Simulation summary

We ran DFT-HSE06 on the Ge(Si)-O(i) associate in quartz (silicon dioxide) (#154) (charge +2, spin 1, about C1 symmetry, nucleus: O with 1 O at 1.22 Å and 1 Si at 1.93 Å, 1.22 Å from the atom with the most spin) and found that its spin-up minus spin-down p occupation in the atom's PAW sphere is 0.583 electrons.